Computed values

crystal & case & theory & remark & ⁷¹Ga quadrupolar coupling constant C_Q [MHz] & EFG tensor asymmetry \\
\hline
amorphous InGaZnO4 of low density (5.53 g/cm³) & Ga atom (with a share of the trapped electrons; neighbours O at 1.81, 1.85 and 1.89 Å; nearest metal Zn at 2.59 Å; 1.56 Å from the defect) at an O vacancy (charge 0; the missing O was bonded to 1 In, 1 Ga and 1 Zn; nearest metals Ga at 1.6 Å, In at 1.8 Å, Zn at 1.9 Å, Zn at 3.1 Å and Zn at 3.1 Å) & r²SCAN & such values missed their lab check; a learned potential made the glass; includes a lasting rearrangement of the glass; the sign means little, as η is near 1 & -14.7 & 0.91 \\